With PET-OMat-S+D3(BJ) (machine-learned potential), we obtain for I2 V1 [#164] a volume per atom of 31 Å³ per atom.